InAl₅P₃As₃ (P3m1, no. 156), neutral In-on-Al antisite defect (site 3 of 5), 36-atom cell, chemical potentials of the pure elements by BEEF-vdW (remark: doubtful: it includes the strain energy of another functional's geometry) => defect formation energy 1.38 eV
MoSn3S4Te4 (Cm), neutral Mo-on-Te antisite (3-fold site), 24-atom cell, from the pure elements by DFT (PBEsol) => defect formation energy 2.00 eV